Within DFT (PBEsol), Ti2GeN in R-3m is found to have a bulk modulus B_0 of 173 GPa.
Within DFT-LDA, SrCu2PbSb2 in P-3m1 is found to have a bulk modulus B_0 of 64 GPa.
NiPtAg₁₂ in P-1, no. 2 was studied in PET-OMat-S (machine-learned potential), where its bulk modulus B_0 equals 100 GPa.
Within HSE06 hybrid DFT, Rb₂GeSb₂ in Ibam, no. 72 is found to have a bulk modulus B_0 of 16 GPa.
BaVF6 in R-3m was studied in SevenNet-l3i5 (machine-learned potential), where its bulk modulus B_0 equals 50 GPa.
Within MACE-MPA-0 (machine-learned potential), Ba2TiRuO6 in P4/mmm is found to have a bulk modulus B_0 of 163 GPa.
Fr3HBr2 in P-3m1 (on the lattice of Fr3HCl2) was studied in r2SCAN meta-GGA, where its bulk modulus B_0 equals 15 GPa.
K2HgSiTe4 in P42/mcm (P-42m order with 0% unlike pairs) was studied in SevenNet-0 (machine-learned potential), where its bulk modulus B_0 equals 16 GPa.